Simulation summary

When a surface Al atom (bonded to 3 O, and to Cl of the adsorbate; 0.4 Å above the adsorbate-free surface's top heavy atom; Al-O 1.71 to 1.81 Å, Al-adsorbate Cl 2.23 Å) beside intact adsorbed SnCl4 on bare α-Al2O3(0001) (coverage 0.73 per nm²) is calculated with PBEsol ΔSCF on r²SCAN+rVV10 geometries (remark: its lab check passed, but had no case like this; partly dissociated, with a bond stretched by over 18%; its calibration, in a metal, may not carry over; at best metastable, as a reacted form is lower), the Al 2p3/2 BE (vs. E_vac of the adsorbate-free surface, one-point calibration to experiment) is 78.69 eV.
When a surface Al atom (bonded to 8 Al, and to C of the adsorbate; 0.1 Å above the adsorbate-free surface's top heavy atom; one of 2 alike) beside reacted W(CO)6 (split into C6O5W (on Al) and O (on Al)) on pristine Al(111) (at a coverage of 0.91/nm²) is calculated with r²SCAN ΔSCF on r²SCAN+rVV10 geometries (remark: its lab check passed, but had no case like this; other products may be lower), the Al 2p3/2 core-level binding energy relative to EF (calibrated against one experimental peak) is 72.45 eV, the Al 2p3/2 chemical shift referenced to the substrate's own Al 2p3/2 line is -0.20 eV, the initial-state Al 2p3/2 chemical shift referenced to the substrate signal is -0.34 eV and the ΔBE_final(Al 2p3/2) vs. substrate peak is 0.14 eV.
We ran r²SCAN ΔSCF on r²SCAN+rVV10 geometries on a surface Al atom (bonded to F and 3 N; 1.7 Å below the adsorbate-free surface's top heavy atom; one of 2 alike) beside reacted GaMe3 (split into C2H6Ga (on Al and F) and CH3 (on Al)) on AlN(0001) surface with three F atoms per four surface Al atoms (at a coverage of 1.00/nm²) (remark: its lab check passed, but had no case like this; the slab has an unscreened polarization field; the slab's own field lowers the top's lines by roughly 0.55 eV against the substrate's; its calibration, in a metal, may not carry over; other products may be lower) and found that its Al 2p3/2 BE (vs. E_vac of the adsorbate-free surface, one-point calibration to experiment) is 79.52 eV.